RuCpEt(CO)2 adsorbed on bare Ru(0001), coverage 0.99 per nm², reacted: split into RuC8H10O (on Ru) and CO (on Ru), 1 Ru-C bond opened by r2SCAN+rVV10 (remark: this method missed its lab check; other products may be lower) -> adsorption energy with surface reaction, referenced to the gas-phase molecule (exothermic negative) -3.71 eV
amorphous In-Ga oxide (In:Ga = 3:1), O atom (bonded to 4 In; 3.27 Å from the defect) at an O vacancy holding two H (charge 0; as two H on metals; the missing O was bonded to 3 In; nearest metals In at 1.9 Å, In at 2.1 Å, In at 2.1 Å, In at 3.7 Å and In at 3.7 Å) by r2SCAN meta-GGA (remark: not checked against measurements; a learned potential made the glass; with the core hole its sign may differ) -> O 1s binding energy shift in the initial-state approximation, relative to the O mean in the pristine film 0.08 eV, initial-state O 1s core-level binding energy shift relative to the same atom in the defect-free structure -0.06 eV
hydrogen at the coincidence-lattice interface of molybdenum (110) with the oxygen-terminated (0001) face of α-quartz SiO$_{2}$, solute coverage 1 atom per 1.19 nm², 17:6 coincidence cell, 4.7° rotation, SiO$_{2}$ strained -0.9% and -4.3% by RPBE (remark: not checked against measurements; an idealized interface, with no sites tried inside the SiO2; the partner has distorted) -> ΔE$_{seg}$ for the lowest-energy segregation site, bulk Mo interstitial reference (negative = attractive) -0.97 eV
an isolated pair of neutral Sc and Rb atoms, lowest electronic state found, spin-unrestricted by scalar-relativistic Hartree-Fock (remark: unlike r2SCAN's) -> number of unpaired electrons (n$_{α}$ − n$_{β}$) at r = 1.2 Å 2
CH3CHCHC adsorbed on Si-terminated ZrSi2(021) (axes c < a < b) by optB88-vdW//rev-vdW-DF2 (remark: the same calculation in rev-vdW-DF2 missed its lab check) -> formation energy w.r.t. CH$_{4}$(g) + H$_{2}$(g) 3.33 eV
amorphous 4:1:1 indium-gallium-zinc oxide, O atom (bonded to 3 In and 1 Zn at 1.98 to 2.48 Å), defect-free, melt-quenched sample 1 by r2SCAN with semicore states (remark: such values missed their lab check; a learned potential made the glass) -> ¹⁷O quadrupolar coupling constant C_Q 3.10 MHz
clean molybdenum (110) surface, reaction [C6H5N]H* + MoOF4 → [C6H5N]MoOF3* + HF at a full inhibitor layer of aniline (bound by aniline → C6H6N* + ½ H2; 2.6 per nm²), A = 1.54 nm² per cell by optB88-vdW//r2SCAN+rVV10 (remark: not checked against measurements) -> E$_{TS}$ relative to the separated reactants 0.29 eV, energy change of reaction from isolated reactants to adsorbed products -0.96 eV, overall reaction energy, separated reactants to separated products -0.28 eV
gas-phase dissociative electron attachment e⁻ + ZnEt(nPr) → Zn(nPr)⁻ + C2H5 by CCSD(T)//ωB97X-D3(BJ) (remark: not checked against measurements) -> thermodynamic threshold (T = 0 K) 2.05 eV